Calculated properties

1. TaGa2 (Cmmm, #65): DFT-r2SCAN density 11.11 g/cm³, energy above competing phases 89 meV/atom, cohesive energy 4.71 eV/atom, states at Fermi level 0.32 per eV per atom
2. (001) Zr3W(P2O7)4 surface (P1, #1): DFT-r2SCAN surface energy 0.9 J/m2